Calculated properties

PBEsol ΔSCF on r²SCAN+rVV10 geometries gives a surface Hf atom (bonded to 3 O and 2 F, and to F of the adsorbate; 1.2 Å below the adsorbate-free surface's top heavy atom) beside reacted NF3 (split into NO (with O from the slab, with no bond to the surface) and 3 × F (on Hf)) on fluorinated monoclinic HfO2(001), with 7.6 bridging F per nm² (coverage 0.95 per nm²) (remark: its lab check passed, but had no case like this; one of several forms of this termination; the surface is metastable, as it has a lower form; other products may be lower; less sure for a transition metal in a compound) a core-level Hf 4f7/2 binding-energy shift (relative to the substrate's own line) of 0.97 eV.